DFT results

[HSE06 hybrid DFT] α-quartz SiO2 (P3221), F on O's site next to a vacancy of Si, charge -2, spin 1/2, about C1 symmetry, nucleus: F with 1 Si at 1.57 Å, part of the defect, 2.68 Å from the atom with the most spin (remark: HSE06, which gave the structure, may spread the hole too far; in a test radical the isotropic part was over 25% off the all-electron value): ¹⁹F isotropic hyperfine interaction A_iso = -12.1 MHz, anisotropic ¹⁹F hyperfine constant b (A∥ = a + 2b) = 2.36 MHz